First-principles data

LuAl3O6 (No. 148) was studied in PBE+D3(BJ) (remark: doubtful: it includes the strain energy of another functional's geometry), where its formation energy equals -3.2 eV/atom.